Computed values

We ran LDA on the (11-20) surface of AuAg3 (R-3m) (8.6 Å film) (remark: doubtful: it includes the strain energy of another functional's geometry) and found that its specific surface energy is 1.62 J m⁻². When a neutral vacancy on the Fe sublattice in naquite (FeSi) (periodic cell with 32 atoms) is calculated with PBEsol, the net spin magnetisation per cell is 2 Bohr magnetons and the maximum local spin moment is 0.544 Bohr magnetons. When ordered Mg₀.₂Zn₀.₄Cd₀.₄O (Cm, No. 8) is calculated with HSE06@PBE, the theoretical bandgap is 2.01 eV. We ran PBE+D3(BJ) on the (110) surface of MgCdSe2 (I-42d) (6.4 Å film) and found that its electron affinity χ is 3.58 eV. We ran r2SCAN on a substitutional Hf impurity at the Zr site in Zr₂CN (R3̄m, No. 166) (1 of 14 replaced) and found that its energy of substitution is -0.14 eV. We ran r2SCAN on the (0001) facet of LiAg₃ (P6₃/mmc, No. 194) (11.7 Å thick) and found that its workfunction is 4.02 eV. When a neutral vacancy on the N sublattice (site 1 of 3) in ordered Hf₀.₈Zr₀.₂N (R3̄m, No. 166) (periodic cell with 30 atoms) is calculated with AM05, the density of states within about 0.4 eV of the Fermi energy is 0.301 states/eV per atom. We ran PET-MAD-S 1.6 (machine-learned potential) on PbTaSi₂C₂Ge₂ (P2, No. 3) and found that its E_form is 0.46 eV per atom. When Mo₃Co₃Ge₂Si₂ (Pm, No. 6) is calculated with r2SCAN, the cell parameter a is 5.860 Å, the b-axis length is 3.548 Å, the c-axis lattice parameter is 6.690 Å, the volumetric mass density is 7.952 g/cm³, the average nearest-neighbor distance is 2.319 Å and the angle β between the conventional lattice vectors a and c is 90.08 degrees. We ran PBEsol on a substitutional F impurity at the O site in HfTiNO (R3m, No. 160) (x_F = 25%) and found that its cell parameter a is 3.108 Å, its c-axis lattice parameter is 15.34 Å, its avg. dopant–NN distance (6 neighbors) is 2.323 Å and its lattice volume change on a per-atom basis is 2.111 %. We ran PBE on the (0001) surface of In3Sr (P63/mmc) (7.5 Å film) (remark: doubtful) and found that its density of states within about 0.2 eV of the Fermi energy is 0.526 states/eV per atom. When the (110) facet of Li₂AuGa (F4̄3m, No. 216) (4.4 Å thick) is calculated with LDA (remark: doubtful: it includes the strain energy of another functional's geometry), the specific surface energy is 1.02 J m⁻².